Formula, Symmetry, Case, Method, Remark, Result
GaP (gallium phosphide), -, "point defect V_{P}, charge 0, spin 1/2, about Cs symmetry, nucleus: Ga with 3 P at 2.35 to 2.41 Å, with the most spin, mean of 2 alike", PBEsol on HSE06 geometries, this charge is never the stable one; the isotropic part lacks core polarization, isotropic hyperfine parameter a(⁶⁹Ga) 561 MHz; ⁶⁹Ga anisotropic hyperfine parameter b (A∥ = a + 2b) 26.8 MHz
antipolar Pbca phase of HfO2 with Al substituted on 6.25% of the cation sites and 1.56% of the O sites vacant for charge compensation, -, "film constrained in plane to the (001) net of the polar phase, biaxially strained by +3%, own lowest-energy orientation, alloy modeled by one Hf30Al2O63 SQS", r2SCAN+rVV10, not checked against measurements, "pseudocubic lattice parameter, shortest axis 4.861 Å; middle pseudocubic lattice parameter 5.148 Å; long-axis lattice parameter of the pseudocubic cell 5.379 Å"
conversion of HF and SiH3(GeH3) to GeH3F and SiH4 in an aqueous medium, -, "1 M undissociated species in pure water, implicit solvent only", ωB97M-V/SMD//B3LYP-D4, checked against only a few measurements; the continuum hydrates HF too weakly, G(products) − G(reactants) at 25 °C -43.1 kJ/mol; Δ_rE (electronic) -36.3 kJ/mol
reduced-density amorphous InGaZnO4 (ρ = 5.24 g cm⁻³), -, "Ga atom (neighbours O at 1.81, 1.85, 1.86 and 1.87 Å; nearest metal Zn at 2.99 Å; 2.36 Å from the defect) at interstitial H (charge +1; as a hydroxyl; nearest metals Ga at 2.4 Å, Zn at 2.4 Å, In at 3.1 Å, Ga at 3.3 Å and Ga at 3.3 Å)", HSE06 ΔSCF on r2SCAN geometries, "not checked against measurements; a learned potential made the glass; without the cell's charged background, about 0.2 eV higher per unit of positive charge", XPS chemical shift ΔE_b of the Ga 2p level relative to its mean in the defect-free film -0.03 eV
OH-terminated amorphous SiO2 (4.1 OH nm⁻²), -, "reaction O-H* + MoOCl4 → O-MoOCl3* + HCl, A = 1.45 nm² per cell", rev-vdW-DF2//r2SCAN+rVV10, not checked against measurements; one patch of a glass that a learned potential made; the slab has a lower form, "reaction energy before product desorption, relative to the separated reactants -0.32 eV; reaction energy from the separated reactants to the separated products 0.08 eV; E(separated products) − E(separated reactants), with the surface annealed -0.35 eV; ΔE_des (gaseous product) 0.40 eV"
the gas-phase dissociation Ti(C5Me5)(OMe)2⁻ → Ti(OMe)2⁻ + C5Me5, -, -, ωB97M-V//ωB97X-D3(BJ), not checked against measurements; a ground state's spin is unsure; more diffuse functions might bind the anion more; the ion is at best metastable, dissociation energy at 0 K 3.26 eV
clean (110) facet of Mo, -, "reaction MoCl5 → MoCl4* + Cl* at a full inhibitor layer of pyridine (bound by pyridine → C5H4N* + ½ H2; 4.6 per nm²), 1.54 nm² supercell, gas pressure 10 Pa", transition-state theory on r2SCAN+rVV10, "not checked against measurements; each molecule is taken to wait as the bound ion; the adsorbed precursor is ionized, so this holds only at about one per cell; with estimated vibrations", "log10(forward TOF / s⁻¹) at 400 °C, without the back reaction 4.1"
"a free-standing (0001) film of 8 cation layers cut from α (corundum, R-3c) Al2O3", -, "indexed on a 4.8 × 4.8 × 13.0 Å cell, with 1 HCl taken up on each face per 20 Å² cell", r2SCAN+rVV10, not checked against measurements; sensitive to the arrangement of H, "absolute electrostatic potential energy difference between the vacuum regions on either side of the slab 0.00 eV; change in ionization potential relative to the bare film (from the bulk VBM, averaged over both surfaces) 2.56 eV"
tetragonal (P42/nmc) Hf0.5Zr0.5O2 with Y on 6.25% of the cation sites and compensating vacancies on 1.56% of the O sites, -, "clamped to the polar phase's (001) plane at -2% biaxial strain, in its own lowest orientation, one quasi-random Hf15Zr15Y2O63 cell", DFT-r2SCAN, not checked against measurements, ε_∞ (mean) 4.86
step from cyclo[C(C)CHCHCHCH]* and O* (initial state) to cyclo[C(C)CCHCHCH]* and OH* (final state) on the Ir(211) facet, -, -, optB88-vdW//rev-vdW-DF2, "the same calculation in rev-vdW-DF2 missed its lab check; the barrier may be too low, as DFT didn't follow the whole path", energy barrier measured from the isolated adsorbed reactants 1.66 eV
the reaction CNH2* → CNH* + H* on Si-terminated IrSi(011) (axes b < a < c), -, -, r2SCAN+rVV10//rev-vdW-DF2, the same calculation in rev-vdW-DF2 missed its lab check, "forward barrier E_a,fwd, referenced to the adsorbed reactant 1.02 eV"
clean CoSi2(111) with the surface stacking sequence Si/Co/Si, -, "surface Co atom (bonded to 7 Si, and to O of the adsorbate; 0.5 Å below the adsorbate-free surface's top heavy atom) beside reacted CF3COOH (split into OH (on Co and Si) and C2F3O (on Co and Si)), coverage 0.91 × 10¹⁴ cm⁻²", RPBE ΔSCF on r2SCAN+rVV10 geometries, "its lab check passed, but had no case like this; its calibration, in a metal, may not carry over; other products may be lower", "Co 2p3/2 core-level binding energy (CLBE, Fermi-level reference, aligned to one measured peak) 778.27 eV"
"aluminum (110) surface, bare before adsorption, with 8.9 × 10¹⁴ I atoms/cm² adsorbed", -, "reaction HI(g) → I(surface) + 1/2 H2(g), surface area of 0.90 nm² per cell", RPBE//r2SCAN+rVV10, "r2SCAN+rVV10 missed its lab check; a rebuilt layer, which a real surface needn't reach", mean ΔE_rxn from zero up to this coverage -0.97 eV
bare TiN(100) surface, -, "full inhibitor layer of trimethoxy(propyl)silane (bound by Si(nPr)(OMe)3 → SiC5H13O2* + CH3O*), surface cell area 1.78 nm², 1.7 molecules nm⁻²", r2SCAN+rVV10, its electronic state is in doubt, mean d_Si-N at the adsorbate-surface interface 1.69 Å; mean d_O-Ti at the adsorbate-surface interface 2.30 Å; mean charge of a molecule's largest adsorbed fragment from Bader analysis 0.72 e; Δμ per cell vs. the uninhibited surface (positive for positive end outward) 0.80 e Å
wurtzite AlN with Zn on 16.7% of the cation sites and Ta on 8.33% of the cation sites, -, "stress-free, one quasi-random Al36Zn8Ta4N48 cell, single domain", DFT-HSE06, not checked against measurements, piezoelectric constant e33 1.55 C m⁻²; piezoelectric constant e31 -0.49 C m⁻²; piezoelectric constant e15 -0.26 C m⁻²; effective e31 of a clamped film -1.04 C m⁻²
a-Si3N4 with 4.3 NH2/nm² and 4.3 NH/nm², -, "reaction [CHO2]* + Mo(CO)6 → [CHO2]Mo(CO)5* + CO at a full inhibitor layer of HCOOH (bound by HCOOH + NH2* → CHO2* + NH3; 4.3 per nm²), less one molecule per cell,, 1.16 nm² supercell, gas pressure 10 Pa", transition-state theory on r2SCAN+rVV10, not checked against measurements; its edge-sharing tetrahedra may be unusually reactive; one patch of a glass that a learned potential made; the slab has a lower form; with estimated vibrations, log10 k in s⁻¹ for the product desorption step at 250 °C 12.9; log10 of the reaction probability per impingement at T = 250 °C -9.9
reaction Zn(iPr-amd)* → Zn* + iPr-amd* on Co(0001), -, "iPr-amd: N,N'-diisopropylacetamidinate", harmonic transition-state theory on RPBE//rev-vdW-DF2, -, "log10 of the forward rate coefficient in s⁻¹ at 200 °C 3.2; log10 of the forward rate coefficient in s⁻¹ at 300 °C 4.7; log10 of the forward rate coefficient in s⁻¹ at 400 °C 5.8; log10 of the reverse rate constant in s⁻¹ at 300 °C, per site at unit coverages 3.8"
reaction Ta(N(CH3)2)5* → Ta(CH3NCH2)(N(CH3)2)4* + H* on Al-terminated Al3Ta(110), -, -, harmonic transition-state theory on rev-vdW-DF2, "this method missed its lab check on barriers; the barrier may be too low, as DFT didn't follow the whole path", "log10 of the forward rate coefficient in s⁻¹ at 200 °C 1.8; log10 of the forward rate coefficient in s⁻¹ at 300 °C 3.8; log10 of the forward rate coefficient in s⁻¹ at 400 °C 5.2; log10 of the reverse rate constant in s⁻¹ at 300 °C, per site at unit coverages 4.6; reactive sticking coefficient at 300 °C (log10) -7.4"
clean Ge(001)-(2×1) apart from the reaction site, -, "reaction GeH2* → Ge* + H2(g) (elimination from an adsorbed fragment; the group's H leaves with one of its own H atoms) bridging neighbouring atoms of two dimers in one row (Ge and Ge), A = 2.56 nm² per surface cell", transition-state theory on r2SCAN+rVV10, not checked against measurements; a higher saddle may lie on the way; other bonds change too; the surface rearranged as it relaxed, log10[k(300 °C)/s⁻¹] 1.8; log10[k(400 °C)/s⁻¹] 3.5; log10[k(500 °C)/s⁻¹] 4.8
Ta (tantalum), Im-3m, "ruthenium diffusion via vacancies, Ta-site substitutional–vacancy pair, vacancy also on the Ta site", PBEsol on r2SCAN geometries, not checked against measurements, "migration energy for three-dimensional diffusion 1.90 eV; peak energy of the highest impurity–vacancy exchange step, measured from the most strongly bound impurity–vacancy pair 1.90 eV; binding energy of the solute–vacancy pair (positive values mean binding) 0.27 eV"
"benzene adsorbed on diamond(100)-(2×1), with one H on each dimer atom", -, "non-dissociative adsorption, θ = 0.99 nm⁻²", r2SCAN+rVV10, -, sum of the net atomic Bader charges over the adsorbate 0.01 e; shift in the local vacuum level above the surface upon adsorption -0.03 eV
gaseous BCl(NEtMe)⁺, -, "singlet, cation of: chloro(ethylmethylamido)boron", ωB97X-D3(BJ), -, B–Cl interatomic distance 1.636 Å; B–N interatomic distance 1.320 Å; bond angle ∠(Cl–B–N) 178 °
W-terminated WC-type WC(0001) / fcc Cu(111) junction, -, "stacking from bottom to top, 3:4 coincidence cell, strain ≤ 0.1%, close-packed rows rotated by 30° from one crystal to the next", PBEsol + Landauer transport, the same calculation in r2SCAN missed its lab check on sharp joins of pure metals; an idealized interface, "resistance-area product 12.8 fΩ m²; average reflection probability for electrons incident from the lower WC 73.0 %; average electron reflection coefficient, incident from the top Cu 94.1 %; G/A (Landauer) 0.06540 ×10¹⁵ S/m²"
"aqueous Si–N cleavage in a silicon nitride cluster model (ring Si(NH2)2NH(SiH2NH), site Si(NH2)2-NH, etching species OH⁻)", -, "associative attack at 1 molar etchant, with 3 more water molecules included explicitly", r2SCAN-D4/SMD//B3LYP-D4, this method missed its lab check, "Gibbs free energy of the reactant complex relative to the separated reactants at 25 °C 26.0 kJ/mol; ΔG‡(TS1) vs. separated reactants (Si–O formation + H transfer, 25 °C) 51.4 kJ/mol; ΔG_IM relative to the sum of the isolated reactants (adduct intermediate, T = 25 °C) 4.9 kJ/mol; free-energy change from the separated reactants to the second transition state (Si–N bond scission accompanied by hydrogen transfer) at 25 °C 3.8 kJ/mol; Gibbs free energy of the product complex relative to the separated reactants at 25 °C -92.7 kJ/mol"